Relaxed structures from a DFT study of C on As's site at the As core of the 90° Shockley partial in BAs (F-43m)

They can include metastable forms and reference structures, such as a clean host or a free molecule. Learned potentials proposed many of the starting structures, and made any amorphous part.

The defect in the dipole's cell (As287B288C, charge -3), relaxed in r2SCAN:
576
Lattice="16.5858 -16.6472 0.0114 18.557 16.6472 -0.0169 0 0 13.5337" pbc="T T T"
As 17.328 -14.207 0.026
B 19.239 -13.495 0.026
As 13.279 -11.457 0.018
As 19.153 -11.423 0.019
B 15.232 -10.745 0.021
B 21.069 -10.699 0.013
As 9.281 -8.689 0.017
As 15.202 -8.66 0.017
As 21.043 -8.647 0.01
B 17.161 -7.966 0.017
As 17.183 -5.888 0.017
As 22.989 -5.916 0.004
B 24.922 -5.266 0.008
B 7.255 -5.172 0.011
B 13.264 -5.175 0.012
B 19.147 -5.199 0.015
As 7.188 -3.079 0.005
As 13.344 -3.087 0.014
As 19.237 -3.125 0.018
B 3.207 -2.43 0.026
B 15.36 -2.413 0.016
B 21.21 -2.446 0.008
As 32.297 -0.382 0.006
As 15.576 -0.337 0.031
B 17.564 0.35 0.019
B 30.325 0.258 -0.003
B 0.99 0.352 0.035
As 29.977 2.341 0.01
As 17.793 2.423 0.016
As 6.493 2.494 0.009
As 12.061 2.561 0.027
B 25.82 3.012 0.004
B 19.785 3.113 0.015
B 31.92 3.108 0.011
B 13.997 3.187 0.012
As 25.844 5.124 0.003
As 14.072 5.239 0.007
As 19.888 5.19 0.011
B 27.838 5.833 0.003
B 16.017 5.91 0.007
B 21.873 5.87 0.012
As 16.047 7.971 0.005
As 21.903 7.957 0.008
B 23.874 8.649 0.008
B 17.989 8.664 0.004
As 17.967 10.735 0.002
As 23.857 10.747 0.003
B 14.09 11.391 0.002
B 19.907 11.432 0.003
As 19.826 13.509 0.002
As 2.989 -0.337 0.067
B 6.743 0.397 0.08
As 27.11 -0.666 0.151
B 11.601 0.576 0.302
B 9.949 0.571 0.995
As 9.326 2.549 1.528
As 10.303 -3.006 1.593
B 7.362 5.978 1.645
As 14.406 -14.224 1.711
B 16.331 -13.504 1.715
As 16.237 -11.431 1.711
As 22.041 -11.391 1.695
B 12.253 -10.793 1.709
B 18.173 -10.728 1.709
As 12.235 -8.679 1.701
As 18.141 -8.656 1.706
As 23.933 -8.638 1.68
B 8.29 -7.97 1.709
B 14.211 -7.971 1.709
B 20.084 -7.954 1.703
B 25.872 -7.986 1.696
As 25.875 -5.957 1.7
As 14.231 -5.875 1.71
As 20.107 -5.889 1.705
As 8.289 -5.843 1.698
B 27.818 -5.338 1.715
B 16.215 -5.192 1.711
B 22.057 -5.207 1.697
B 10.279 -5.126 1.651
As 27.812 -3.335 1.652
As 4.238 -3.104 1.719
As 16.303 -3.111 1.716
As 22.159 -3.141 1.691
B 29.691 -2.58 1.707
B 24.131 -2.486 1.68
B 6.195 -2.365 1.731
B 12.387 -2.351 1.687
B 18.296 -2.425 1.711
As 29.424 -0.55 1.704
As 18.495 -0.351 1.709
As 24.274 -0.414 1.707
B 26.219 0.229 1.731
B 20.504 0.333 1.699
B 33.237 0.337 1.687
B 14.693 0.369 1.731
As 26.743 2.272 1.708
As 14.897 2.447 1.706
As 20.749 2.404 1.701
As 3.641 2.457 1.71
B 28.87 2.951 1.695
B 16.861 3.128 1.706
B 22.786 3.064 1.702
B 5.517 3.2 1.691
B 11.176 3.318 1.686
As 28.828 5.096 1.695
As 16.962 5.201 1.7
As 22.858 5.156 1.699
As 11.201 5.323 1.691
B 24.86 5.824 1.709
B 18.926 5.891 1.7
B 13.136 5.959 1.69
As 24.876 7.945 1.7
As 13.148 8.002 1.686
As 18.961 7.968 1.697
B 15.086 8.667 1.695
B 20.922 8.661 1.697
As 15.064 10.719 1.692
As 20.905 10.745 1.696
B 16.985 11.423 1.692
B 22.86 11.454 1.696
As 16.887 13.49 1.676
B 18.809 14.198 1.685
As 18.616 16.291 1.694
As 12.728 -0.279 1.771
B 3.965 0.376 1.772
As 6.033 -0.264 1.87
As 9.844 -0.234 3.031
B 9.403 -2.297 3.293
As 27.135 -0.601 3.344
B 30.379 0.285 3.35
B 8.348 3.285 3.251
As 8.331 5.308 3.314
As 17.332 -14.205 3.408
B 19.242 -13.489 3.41
As 13.285 -11.456 3.399
As 19.154 -11.42 3.401
B 15.237 -10.743 3.401
B 21.074 -10.71 3.394
As 9.279 -8.695 3.397
As 15.206 -8.661 3.398
As 21.046 -8.65 3.393
B 11.248 -7.96 3.388
B 17.164 -7.965 3.398
B 22.978 -7.958 3.379
As 17.189 -5.888 3.398
As 22.993 -5.91 3.39
As 11.256 -5.838 3.371
B 24.935 -5.259 3.39
B 13.252 -5.16 3.401
B 19.152 -5.195 3.396
B 7.306 -5.114 3.399
As 24.976 -3.216 3.399
As 30.636 -3.209 3.403
As 13.312 -3.063 3.411
As 19.253 -3.123 3.395
As 7.293 -2.975 3.395
B 26.905 -2.605 3.378
B 3.188 -2.434 3.401
B 15.344 -2.405 3.41
B 21.227 -2.438 3.391
As 21.416 -0.367 3.401
As 32.344 -0.374 3.382
As 2.97 -0.34 3.418
As 15.553 -0.33 3.445
B 23.395 0.273 3.43
B 0.995 0.353 3.396
B 11.787 0.401 3.445
B 17.561 0.352 3.417
As 23.731 2.339 3.417
As 17.796 2.425 3.398
As 29.986 2.353 3.377
As 12.024 2.49 3.373
As 6.468 2.562 3.397
B 25.821 2.966 3.433
B 19.79 3.112 3.392
B 31.93 3.112 3.38
B 13.972 3.153 3.392
As 25.848 5.097 3.414
As 14.058 5.222 3.385
As 19.892 5.191 3.39
B 27.839 5.822 3.391
B 16.01 5.896 3.389
B 21.879 5.872 3.389
B 10.249 5.981 3.377
As 10.251 8.006 3.385
As 16.042 7.96 3.385
As 21.912 7.966 3.387
B 12.195 8.65 3.394
B 17.985 8.658 3.387
B 23.889 8.666 3.388
As 12.187 10.68 3.4
As 17.966 10.73 3.384
As 23.883 10.78 3.385
B 14.105 11.386 3.395
B 19.903 11.428 3.385
As 19.816 13.503 3.38
B 15.938 14.182 3.383
B 6.924 0.565 3.698
B 8.568 0.562 4.405
As 9.187 2.528 4.929
As 10.289 -3.007 5.043
B 7.371 5.966 5.032
As 14.401 -14.225 5.097
B 16.329 -13.507 5.101
As 16.235 -11.433 5.095
As 22.039 -11.382 5.094
B 12.277 -10.761 5.089
B 18.171 -10.731 5.094
As 12.25 -8.664 5.08
As 18.138 -8.659 5.091
As 23.94 -8.639 5.066
B 8.287 -7.978 5.089
B 14.219 -7.963 5.088
B 20.078 -7.961 5.086
B 25.876 -7.969 5.084
As 8.287 -5.852 5.086
As 14.239 -5.874 5.086
As 20.1 -5.898 5.088
As 25.878 -5.935 5.09
B 27.817 -5.293 5.104
B 16.221 -5.192 5.089
B 22.044 -5.216 5.083
B 10.272 -5.129 5.068
As 27.809 -3.262 5.112
As 22.13 -3.161 5.09
As 4.215 -3.123 5.088
As 16.315 -3.115 5.091
B 24.064 -2.495 5.095
B 29.681 -2.509 5.087
B 6.151 -2.369 5.085
B 18.308 -2.424 5.088
B 12.337 -2.346 5.124
As 24.368 -0.472 5.105
As 29.553 -0.409 5.068
As 18.499 -0.35 5.094
B 20.476 0.337 5.084
B 33.268 0.34 5.078
B 3.844 0.371 5.126
B 14.575 0.377 5.149
As 26.979 2.289 5.111
As 14.88 2.449 5.094
As 20.733 2.409 5.087
As 3.636 2.462 5.093
B 16.856 3.124 5.087
B 22.755 3.083 5.086
B 28.948 3.054 5.084
B 5.52 3.219 5.094
B 11.126 3.185 5.061
As 28.875 5.148 5.079
As 11.174 5.245 5.063
As 16.959 5.199 5.083
As 22.848 5.165 5.084
B 24.849 5.832 5.088
B 13.119 5.91 5.08
B 18.925 5.887 5.082
As 24.872 7.947 5.081
As 13.144 7.959 5.083
As 18.959 7.964 5.079
B 15.084 8.642 5.079
B 20.92 8.654 5.079
As 15.071 10.696 5.077
As 20.9 10.738 5.077
B 16.992 11.417 5.078
B 22.852 11.441 5.076
As 16.921 13.488 5.075
B 18.835 14.199 5.08
As 18.654 16.294 5.084
As 5.796 -0.285 5.176
As 12.495 -0.254 5.245
B 27.544 0.251 5.16
As 8.674 -0.263 6.409
B 9.132 -2.328 6.667
B 23.36 0.274 6.732
B 8.345 3.264 6.663
As 8.322 5.293 6.718
As 17.331 -14.207 6.798
B 19.241 -13.494 6.796
As 13.285 -11.452 6.785
As 19.155 -11.421 6.787
B 15.237 -10.741 6.788
B 21.07 -10.698 6.781
As 9.278 -8.695 6.782
As 15.204 -8.658 6.783
As 21.044 -8.644 6.778
B 11.252 -7.972 6.769
B 17.162 -7.964 6.783
B 22.979 -7.956 6.762
As 11.269 -5.861 6.752
As 17.183 -5.887 6.783
As 22.994 -5.909 6.773
B 24.938 -5.257 6.79
B 7.254 -5.173 6.777
B 13.262 -5.176 6.777
B 19.147 -5.198 6.781
As 24.973 -3.212 6.795
As 30.639 -3.223 6.765
As 7.186 -3.079 6.771
As 13.343 -3.087 6.779
As 19.241 -3.125 6.786
B 3.207 -2.43 6.799
B 15.359 -2.413 6.779
B 21.212 -2.44 6.783
As 21.383 -0.367 6.777
As 32.365 -0.379 6.767
As 2.995 -0.337 6.844
As 15.573 -0.337 6.793
B 17.558 0.35 6.778
B 30.426 0.291 6.752
B 1.002 0.352 6.818
B 6.741 0.396 6.848
As 23.72 2.338 6.761
As 17.791 2.423 6.78
As 29.995 2.357 6.784
As 6.491 2.493 6.776
As 12.061 2.561 6.794
B 25.816 2.957 6.775
B 19.781 3.114 6.777
B 31.935 3.118 6.78
B 13.997 3.188 6.781
As 25.845 5.093 6.769
As 14.071 5.241 6.78
As 19.887 5.19 6.776
B 27.835 5.822 6.767
B 16.018 5.908 6.775
B 21.872 5.869 6.776
B 10.249 5.959 6.752
As 10.251 7.992 6.758
As 16.048 7.967 6.775
As 21.902 7.956 6.773
B 23.874 8.646 6.773
B 12.191 8.652 6.775
B 17.99 8.662 6.773
As 12.181 10.69 6.785
As 17.971 10.733 6.773
As 23.856 10.746 6.769
B 14.106 11.377 6.761
B 19.909 11.431 6.772
As 19.826 13.507 6.778
B 15.939 14.176 6.767
B 26.91 -2.604 6.864
As 27.136 -0.607 7.041
B 11.602 0.576 7.068
B 9.949 0.57 7.762
As 29.444 -0.56 8.316
As 9.326 2.549 8.296
As 23.935 -8.64 8.447
B 10.279 -5.127 8.417
As 10.303 -3.007 8.359
B 7.363 5.977 8.412
As 14.404 -14.224 8.485
B 16.331 -13.505 8.486
As 16.236 -11.432 8.479
As 22.042 -11.391 8.463
B 12.251 -10.793 8.475
B 18.172 -10.73 8.477
As 12.234 -8.68 8.467
As 18.139 -8.658 8.473
B 8.288 -7.972 8.473
B 14.209 -7.972 8.475
B 20.081 -7.958 8.471
B 25.877 -7.992 8.463
As 25.879 -5.965 8.474
As 14.229 -5.876 8.476
As 20.101 -5.893 8.471
As 8.288 -5.844 8.463
B 27.813 -5.31 8.506
B 16.212 -5.194 8.476
B 22.05 -5.214 8.468
As 4.239 -3.105 8.489
As 16.296 -3.113 8.48
As 22.142 -3.149 8.482
B 29.695 -2.584 8.457
B 24.11 -2.494 8.505
B 6.196 -2.365 8.5
B 12.387 -2.352 8.452
B 18.285 -2.426 8.475
As 18.461 -0.35 8.482
As 24.204 -0.412 8.452
As 12.727 -0.279 8.538
B 20.443 0.336 8.464
B 33.231 0.336 8.473
B 3.967 0.376 8.545
B 14.692 0.368 8.497
As 26.732 2.265 8.522
As 14.897 2.445 8.473
As 20.731 2.405 8.47
As 3.642 2.456 8.48
B 28.867 2.955 8.471
B 16.86 3.128 8.473
B 22.77 3.071 8.467
B 5.518 3.199 8.459
B 11.176 3.317 8.454
As 28.823 5.098 8.461
As 16.961 5.2 8.468
As 22.852 5.159 8.467
As 11.202 5.323 8.462
B 24.857 5.818 8.47
B 18.925 5.891 8.467
B 13.136 5.958 8.471
As 24.875 7.942 8.462
As 13.148 8.003 8.48
As 18.961 7.967 8.465
B 15.086 8.665 8.466
B 20.922 8.661 8.464
As 15.065 10.717 8.467
As 20.905 10.744 8.465
B 16.985 11.421 8.464
B 22.861 11.453 8.464
As 16.888 13.487 8.474
B 18.809 14.197 8.472
As 18.615 16.289 8.478
As 27.799 -3.289 8.599
As 6.034 -0.264 8.641
B 26.18 0.219 8.638
As 9.845 -0.234 9.798
B 8.35 3.288 10.019
B 22.971 -7.972 10.146
As 11.256 -5.838 10.138
B 9.404 -2.297 10.06
As 32.257 -0.389 10.13
B 23.313 0.283 10.14
B 30.225 0.269 10.109
As 12.024 2.489 10.142
B 31.915 3.102 10.15
As 8.333 5.312 10.083
B 10.251 5.986 10.146
As 17.33 -14.207 10.178
B 19.24 -13.491 10.178
As 13.276 -11.462 10.166
As 19.152 -11.424 10.169
B 15.231 -10.749 10.167
B 21.071 -10.715 10.162
As 9.277 -8.692 10.163
As 15.201 -8.665 10.165
As 21.041 -8.66 10.161
B 11.247 -7.959 10.154
B 17.159 -7.97 10.165
As 17.181 -5.892 10.164
As 22.977 -5.934 10.156
B 24.913 -5.312 10.162
B 13.251 -5.161 10.168
B 19.142 -5.202 10.162
B 7.307 -5.114 10.165
As 24.993 -3.301 10.201
As 30.556 -3.208 10.207
As 13.309 -3.063 10.178
As 19.229 -3.129 10.162
As 7.295 -2.975 10.162
B 3.189 -2.434 10.173
B 15.34 -2.406 10.177
B 21.192 -2.447 10.161
As 21.351 -0.371 10.155
As 2.967 -0.34 10.191
As 15.544 -0.331 10.218
B 0.988 0.353 10.173
B 11.788 0.4 10.213
B 17.546 0.352 10.192
As 23.71 2.348 10.183
As 17.791 2.425 10.168
As 29.958 2.352 10.151
As 6.471 2.563 10.165
B 25.809 2.995 10.216
B 13.973 3.15 10.161
B 19.783 3.116 10.162
As 25.838 5.113 10.183
As 14.06 5.218 10.156
As 19.89 5.194 10.158
B 27.835 5.827 10.158
B 16.01 5.897 10.159
B 21.877 5.877 10.156
As 10.254 8.013 10.157
As 16.042 7.962 10.156
As 21.911 7.968 10.154
B 12.182 8.689 10.181
B 17.985 8.657 10.157
B 23.889 8.667 10.153
As 12.162 10.742 10.211
As 17.964 10.729 10.155
As 23.884 10.78 10.15
B 14.091 11.394 10.154
B 19.902 11.427 10.155
As 19.817 13.502 10.155
B 15.879 14.177 10.172
B 26.973 -2.719 10.518
As 26.546 -0.661 10.506
B 6.927 0.567 10.465
B 8.57 0.563 11.173
As 24.257 -0.576 11.724
As 9.189 2.53 11.696
As 12.25 -8.661 11.847
As 23.952 -8.622 11.833
B 22.03 -5.239 11.847
B 10.273 -5.128 11.835
As 22.09 -3.189 11.849
As 10.29 -3.006 11.811
B 24.025 -2.591 11.842
As 29.404 -0.469 11.832
B 33.193 0.335 11.837
B 11.127 3.187 11.829
As 11.174 5.248 11.831
As 28.874 5.16 11.847
B 13.118 5.915 11.845
B 7.378 5.977 11.799
As 13.14 7.966 11.847
As 18.96 7.964 11.848
As 24.87 7.957 11.848
B 15.079 8.652 11.846
B 20.92 8.655 11.847
As 15.057 10.709 11.845
As 20.901 10.737 11.844
B 16.98 11.421 11.844
B 22.853 11.441 11.842
As 16.897 13.494 11.843
B 18.818 14.199 11.845
As 18.612 16.29 11.843
As 14.385 -14.228 11.863
B 16.319 -13.513 11.866
As 16.228 -11.438 11.862
As 22.043 -11.376 11.861
B 12.275 -10.758 11.856
B 18.166 -10.737 11.86
As 18.132 -8.665 11.858
B 8.287 -7.974 11.857
B 14.218 -7.963 11.855
B 20.072 -7.97 11.852
B 25.897 -7.936 11.852
As 14.238 -5.874 11.854
As 20.089 -5.909 11.854
As 25.912 -5.888 11.859
As 8.288 -5.85 11.853
B 16.219 -5.193 11.857
B 27.799 -4.966 11.874
C 27.783 -3.276 11.887
As 4.219 -3.123 11.854
As 16.309 -3.115 11.859
B 29.322 -2.64 11.859
B 6.155 -2.369 11.852
B 18.298 -2.426 11.858
B 12.337 -2.346 11.892
As 18.492 -0.351 11.868
As 5.799 -0.284 11.942
B 20.471 0.341 11.854
B 3.848 0.373 11.892
B 14.573 0.375 11.921
As 26.966 2.344 11.893
As 14.881 2.445 11.863
As 20.728 2.413 11.856
As 3.639 2.465 11.859
B 16.855 3.124 11.857
B 22.748 3.088 11.854
B 28.941 3.074 11.857
B 5.524 3.223 11.861
As 16.959 5.199 11.852
As 22.846 5.172 11.851
B 24.845 5.849 11.856
B 18.925 5.888 11.851
As 12.494 -0.255 12.014
B 27.486 0.323 11.978
As 8.676 -0.263 13.176
B 27.027 -2.728 13.304
B 9.133 -2.327 13.434
B 8.346 3.267 13.43
B 11.254 -7.968 13.537
B 22.976 -7.958 13.527
As 11.27 -5.859 13.52
As 25.025 -3.234 13.51
As 30.556 -3.211 13.503
As 21.433 -0.375 13.514
B 23.469 0.289 13.499
As 23.747 2.358 13.516
As 8.323 5.297 13.485
B 10.248 5.966 13.518
As 10.252 8.001 13.522
B 12.18 8.682 13.514
As 12.16 10.735 13.505
B 15.881 14.179 13.508
